Simulation summary

tetragonal La2YRh4Sb3 (P-4m2), neutral antisite Rh on the Sb sublattice (RhSb) (5-fold site), 30-atom simulation cell by r2SCAN → density of states within about 0.4 eV of the Fermi energy 0.649 states/eV per atom